r2SCAN+U predicts that BaSr3Mn4O12 (P-3m1) has a shear modulus of 84 GPa and a Young's modulus of 210 GPa.
r²SCAN predicts that LaAlF6 (R-3m) has a shear modulus of 46 GPa and a Young's modulus of 124 GPa.